Relaxed structures from a DFT study of gaseous InCl2(iPr-amd); name: dichloro(N,N'-diisopropylacetamidinato)indium

They can include metastable forms and fragments. An ion may have rearranged or come apart. Learned potentials proposed many of the starting structures.

The neutral form of InCl2(iPr-amd) (8 C, 2 Cl, 17 H, 1 In and 2 N atoms, singlet), relaxed in ωB97X-D3(BJ):
30
pbc="F F F"
In 0.474 1.947 0.529
Cl -1.042 3.68 0.246
Cl 2.533 2.537 1.421
C -2.604 -0.522 1.885
C -1.101 -0.571 2.171
C -0.749 0.168 3.46
N -0.341 0.036 1.09
C -0.084 -0.491 -0.101
C -0.406 -1.908 -0.49
N 0.485 0.372 -0.935
C 1.028 0.066 -2.248
C 0.905 1.315 -3.118
C 2.482 -0.403 -2.139
H -3.179 -0.964 2.714
H -2.927 0.524 1.754
H -2.854 -1.071 0.964
H -0.79 -1.626 2.287
H -1.273 -0.269 4.323
H 0.335 0.13 3.649
H -1.049 1.227 3.383
H 0.483 -2.398 -0.91
H -0.762 -2.494 0.366
H -1.187 -1.908 -1.265
H 0.425 -0.736 -2.711
H 1.491 2.141 -2.681
H -0.143 1.641 -3.191
H 1.289 1.13 -4.133
H 2.565 -1.308 -1.518
H 2.903 -0.626 -3.132
H 3.095 0.383 -1.668

The cation of InCl2(iPr-amd) (8 C, 2 Cl, 17 H, 1 In and 2 N atoms, charge +1, doublet), relaxed in ωB97X-D3(BJ):
30
pbc="F F F"
In 0.493 2.044 0.55
Cl -1.195 3.492 0.081
Cl 2.565 2.291 1.448
C -2.606 -0.426 1.873
C -1.101 -0.556 2.163
C -0.682 0.178 3.433
N -0.381 0.03 1.044
C -0.101 -0.561 -0.118
C -0.428 -1.968 -0.507
N 0.52 0.324 -0.908
C 1.034 0.057 -2.239
C 0.86 1.32 -3.079
C 2.511 -0.346 -2.085
H -3.17 -0.831 2.725
H -2.884 0.631 1.742
H -2.897 -0.983 0.97
H -0.834 -1.623 2.237
H -1.183 -0.261 4.307
H 0.405 0.114 3.593
H -0.975 1.241 3.38
H 0.462 -2.468 -0.914
H -0.801 -2.547 0.345
H -1.202 -1.962 -1.29
H 0.47 -0.778 -2.686
H 1.445 2.152 -2.653
H -0.196 1.623 -3.137
H 1.226 1.142 -4.1
H 2.626 -1.262 -1.487
H 2.935 -0.529 -3.083
H 3.085 0.461 -1.604

The anion of InCl2(iPr-amd) (8 C, 2 Cl, 17 H, 1 In and 2 N atoms, charge -1, doublet), relaxed in ωB97X-D3(BJ):
30
pbc="F F F"
In -0.273 2.174 0.717
Cl -1.189 2.734 3.008
Cl 2.171 2.494 0.79
C 1.573 0.434 -2.73
C 0.054 0.513 -2.522
C -0.527 1.74 -3.227
N -0.275 0.602 -1.118
C -0.21 -0.398 -0.262
C -0.047 -1.848 -0.677
N -0.296 -0.041 1.011
C -0.291 -0.955 2.136
C 0.731 -0.479 3.172
C -1.695 -1.063 2.743
H 1.837 0.44 -3.803
H 2.055 1.291 -2.233
H 1.986 -0.482 -2.278
H -0.41 -0.384 -2.987
H -0.315 1.72 -4.31
H -1.617 1.79 -3.077
H -0.089 2.657 -2.8
H -0.106 -1.966 -1.766
H 0.929 -2.232 -0.34
H -0.828 -2.47 -0.215
H 0.017 -1.964 1.802
H 0.455 0.52 3.541
H 1.731 -0.404 2.717
H 0.776 -1.173 4.029
H -2.413 -1.442 1.997
H -1.704 -1.741 3.615
H -2.03 -0.065 3.067

The neutral form of InCl(iPr-amd) (8 C, 1 Cl, 17 H, 1 In and 2 N atoms, doublet), relaxed in ωB97X-D3(BJ):
29
pbc="F F F"
In -0.396 1.785 1.342
Cl -2.682 1.628 1.973
C -0.778 -2.25 2.035
C 0.529 -1.455 1.946
C 1.005 -1.012 3.328
N 0.363 -0.267 1.125
C 0.258 -0.236 -0.196
C 0.532 -1.418 -1.091
N -0.136 0.938 -0.669
C -0.248 1.296 -2.072
C -1.376 2.315 -2.218
C 1.077 1.845 -2.61
H -1.102 -2.595 1.041
H -0.663 -3.133 2.684
H -1.576 -1.611 2.445
H 1.314 -2.101 1.51
H 1.944 -0.443 3.254
H 0.244 -0.367 3.801
H 1.17 -1.878 3.987
H -0.411 -1.765 -1.541
H 1.206 -1.13 -1.909
H 0.982 -2.251 -0.538
H -0.523 0.399 -2.657
H -1.139 3.228 -1.645
H -1.519 2.603 -3.271
H -2.322 1.908 -1.829
H 0.992 2.117 -3.675
H 1.368 2.745 -2.045
H 1.888 1.107 -2.507

The cation of InCl(iPr-amd) (8 C, 1 Cl, 17 H, 1 In and 2 N atoms, charge +1, singlet), relaxed in ωB97X-D3(BJ):
29
pbc="F F F"
In -1.278 1.092 1.184
Cl -2.675 2.301 2.442
C -2.038 -2.383 -0.951
C -1.276 -2.145 0.351
C -2.152 -2.356 1.581
N -0.751 -0.778 0.41
C 0.304 -0.265 -0.226
C 1.246 -1.053 -1.079
N 0.42 1.05 -0.032
C 1.5 1.932 -0.48
C 0.911 3.32 -0.712
C 2.641 1.951 0.536
H -1.396 -2.226 -1.831
H -2.42 -3.414 -0.991
H -2.898 -1.698 -1.026
H -0.42 -2.839 0.412
H -1.581 -2.199 2.51
H -3.011 -1.662 1.568
H -2.558 -3.378 1.602
H 1.098 -0.77 -2.133
H 2.286 -0.818 -0.813
H 1.081 -2.132 -0.978
H 1.871 1.544 -1.444
H 0.502 3.726 0.23
H 1.684 4.02 -1.061
H 0.108 3.292 -1.465
H 3.46 2.598 0.187
H 2.288 2.344 1.504
H 3.053 0.944 0.705

The anion of InCl(iPr-amd) (8 C, 1 Cl, 17 H, 1 In and 2 N atoms, charge -1, singlet), relaxed in ωB97X-D3(BJ):
29
pbc="F F F"
In -0.618 -0.554 2.4
Cl 0.039 1.976 2.533
C 2.869 -1.942 1.231
C 2.305 -0.837 0.331
C 2.988 0.504 0.637
N 0.877 -0.778 0.538
C 0.026 -0.206 -0.299
C 0.45 0.389 -1.631
N -1.224 -0.14 0.129
C -2.266 0.573 -0.576
C -3.184 1.233 0.456
C -3.064 -0.368 -1.493
H 2.39 -2.907 1
H 2.655 -1.708 2.287
H 3.961 -2.046 1.109
H 2.546 -1.118 -0.717
H 2.633 1.295 -0.041
H 2.731 0.827 1.658
H 4.087 0.428 0.54
H 0.534 1.483 -1.526
H -0.29 0.181 -2.417
H 1.425 0.004 -1.959
H -1.847 1.385 -1.204
H -3.639 0.462 1.1
H -3.994 1.805 -0.029
H -2.598 1.906 1.102
H -2.41 -0.833 -2.25
H -3.877 0.166 -2.018
H -3.507 -1.18 -0.893
